compound & space group & system & functional & result & expt. \\
\hline
BaMg3(CO3)4 & R32 & at 600 K & r²SCAN & κ$_{lat}$ (a axis) 1.7 W/m·K; b-direction phonon thermal conductivity k$_{ph}$ 1.7 W/m·K; c-axis lattice thermal conductivity 1.2 W/m·K & - \\
zincblende CdTe & No. 216 & - & r2SCAN+rVV10 & mean linear expansion coefficient α at 100 K 2.1 ppm/K; mean linear expansion coefficient α at 200 K 3.9 ppm/K; mean linear expansion coefficient α at 300 K 4.4 ppm/K; mean linear expansion coefficient α at 400 K 4.5 ppm/K; mean linear expansion coefficient α at 500 K 4.6 ppm/K; mean linear expansion coefficient α at 700 K 4.7 ppm/K & linear thermal expansion coefficient = 5 10⁻⁶/K (300 K) \\